Calculated properties

Rb2WF7 in C2/c, no. 15 by r2SCAN+U => magnetization 0.069 T